Computed values

[HISS] NbWIr6 (P-6m2), neutral H interstitial, 24-atom cell: average DOS within approximately ±0.4 eV of the Fermi level = 0.343 states/eV per atom
[r²SCAN] ZrNiCu4 (F-43m), vanadium substituting for Zr, 12.5% V doping: average DOS within approximately ±0.4 eV of the Fermi level = 0.487 states/eV per atom
[r²SCAN] MnCo2Ge (Fm-3m), Cd substituting for Mn, 1 in 8: average DOS within approximately ±0.4 eV of the Fermi level = 0.483 states/eV per atom, spin polarization ratio near the Fermi energy = 25.28 %, total magnetization of the cell = 36.19 μB, largest on-site spin moment = 3.314 μB
[r²SCAN+SOC] CaAu6Si2 (P4/mmm): average DOS within approximately ±0.4 eV of the Fermi level = 0.291 states/eV per atom
[HSE] L12 TaCo3, W substituting for Ta, 25% W doping: average DOS within approximately ±0.4 eV of the Fermi level = 0.451 states/eV per atom
[TM] AuInSn (Cm): average DOS within approximately ±0.4 eV of the Fermi level = 0.373 states/eV per atom
[GGA-PBEsol] LaPd2F8 (C2/m) (remark: doubtful: a missing or small moment may come from starting with too little spin, or none): average DOS within approximately ±0.4 eV of the Fermi level = 0.230 states/eV per atom
[GGA-PBEsol] Sr2Pt3AuSi4 (P-4m2), neutral Pt on the Au site, 40-atom simulation cell: average DOS within approximately ±0.4 eV of the Fermi level = 0.429 states/eV per atom